First-principles data

## BaAg2GeS2Te2 (C2)
HISS+SOC results
computed band gap: 1.57 eV

## C11b Cr2Al (I4/mmm), +1% uniaxial strain along [100]
PBEsol results
remark: without LO-TO splitting
highest Γ-point phonon frequency: 394 1/cm

## MoGa2Al (I4/mmm)
PET-OMat-S (machine-learned potential) results
elastic stiffness coefficient c11: 136.5 GPa
elastic stiffness coefficient c12: 166.3 GPa
elastic stiffness coefficient c13: 72.45 GPa
elastic stiffness coefficient c33: 216.4 GPa
elastic stiffness coefficient c44: 52.03 GPa

## SbScSe2Te (Cm)
HSE06+D3(BJ) results
computed band gap: 0.89 eV

## Fe8Al (I4/mmm)
PBEsol+SOC results
computed band gap: 0.00 eV

## Li2ZnSnS3Se (P1)
AM05 results
enthalpy of formation: -0.89 eV per atom

## Ni2AgSn (P63/mmc)
HSE06 results
remark: without LO-TO splitting
highest Γ-point phonon frequency: 230 1/cm

## YTiB4 (Pmmm), 1 + 1 superlattice
PBEsol results
bulk modulus K: 207 GPa

## HfCo5 (Cmmm)
r2SCAN results
cell volume per atom: 12.2 Å³ per atom

## ZnInAsSe (R3m)
r2SCAN-L results
effective mass of electrons: 0.05 m_e

## Hf3ZrTi2N6 (P-6m2)
HSE06 results
average DOS within approximately ±0.4 eV of the Fermi level: 0.216 states/eV per atom

## ScTi5W2Zn4 (I4/mmm)
r2SCAN results
lowest Γ-point phonon frequency excluding acoustic modes (imaginary reported as negative): 81.92 1/cm